We ran PBEsol+D3(BJ) on monoclinic InGaAlPTe<sub>3</sub> [Cm] (remark: doubtful: it includes the strain energy of another functional's geometry) and found that its mixing enthalpy with respect to Cm Ga<sub>2</sub>AlPTe<sub>3</sub> and Cm In<sub>2</sub>AlPTe<sub>3</sub> is 1.343 meV atom⁻¹.